Computed values

formula, space group, functional, result
K3BN2, I4/mmm, r2SCAN+rVV10, magnetic moment 0.00 μB per atom
Mg3ZnSe4 (magnesium zinc selenide), P-43m, HSEsol, formation energy -1.26 eV per atom